We ran r²SCAN+rVV10 shifted to the HSE06 gap on RbSrBeCl₅ [No. 15] and found that its onset of direct absorption at 1 per μm is 6.97 eV, its calculated onset above band gap is 0.19 eV, its onset of direct absorption at 10 per μm is 7.59 eV, its direct absorption at 589 nm is 0.00 per μm and its efficiency of an ideal solar cell 0.5 μm thick by direct absorption is 0.0 %. We ran r2SCAN on La₃Pd₂Au₉ [No. 71] and found that its calculated band gap is 0.00 eV. When Rb₂NiSnBr₆ [No. 225] is calculated with HSE06, the calculated least direct gap is 2.13 eV and the calculated band gap with spin-orbit coupling is 1.97 eV. When C14H18Co2N2O14 [P-1] is calculated with r²SCAN+U+rVV10, the quadrupole coupling size (Co) is 116 MHz and the highest NQR line (Co) is 23.4 MHz. When Ca2Pt3CuAs4 [P-4m2] is calculated with r2SCAN, the width of hyperbolic range is 0.00 eV and the mean interband ε2 from 800 to 2500 nm is 33. We ran r2SCAN on Ca2Rh3Au [R-3m] and found that its mean Bader basin volume (Ca) is 13.0 Å³, its mean Bader basin volume (Rh) is 20.5 Å³ and its mean Bader basin volume (Au) is 22.5 Å³. We ran r2SCAN on CaMg2(PO4)2 [P-3] and found that its electron mass (in the ab plane) is 0.50 m_e and its electron mass (along c) is 0.55 m_e. We ran r2SCAN on Hf4Ti2C3Sb3 [C2/c] and found that its plasma frequency is 4.29 eV, its rms Fermi velocity is 4.93 ×10⁵ m/s, its resistivity times mean free path is 13.7 ×10⁻¹⁶ Ω m², its lowest plasma frequency is 3.17 eV, its highest plasma frequency is 4.76 eV and its resistivity times mean free path along best axis is 11.2 ×10⁻¹⁶ Ω m². When Sr₂CdO₂Cl₂ [No. 12] is calculated with r²SCAN + spin-orbit coupling, the valence spin splitting is 0.00 meV, the valence spin splitting coefficient α is 0.00 eV Å, the conduction spin splitting is 0.00 meV and the conduction spin splitting coefficient α is 0.00 eV Å. When Zr₃Pd₂Zn₉ [No. 71] is calculated with r2SCAN, the resistivity times mean free path along worst axis is 30.9 ×10⁻¹⁶ Ω m². When Y₆C₂O₃N [No. 12] is calculated with r2SCAN, the elastic constant (C44) is 103 GPa, the elastic constant (C55) is 103 GPa, the elastic constant (C66) is 111 GPa, the elastic constant (C15) is 0.7 GPa, the elastic constant (C25) is -1.2 GPa and the elastic constant (C35) is 0.1 GPa. We ran r2SCAN on BaPdSn₂Ge [No. 107] and found that its permittivity at 633 nm (ε1) is 4.4 and its permittivity at 633 nm (ε2) is 22. When Sc₄TiTa₃N₈ [No. 166] is calculated with r2SCAN, the absorption of a small sphere in water (400 to 700 nm) is 52 μm²/μm³ and the absorption of a small sphere in water (700 to 1350 nm) is 2.5 μm²/μm³. We ran r²SCAN+rVV10 on Cs3CuHf2Te10 [P-1] and found that its distance to the next valence band is 0.00 eV. When Rb2PtF4 [P4/mmm] is calculated with r2SCAN, the mean Bader charge (Rb) is 0.91 e, the mean Bader charge (Pt) is 1.00 e and the mean Bader charge (F) is -0.70 e. We ran r2SCAN on Sr2Au4Ge3Si [P-4m2] and found that its width of hyperbolic range is 0.00 eV and its mean interband ε2 from 800 to 2500 nm is 30.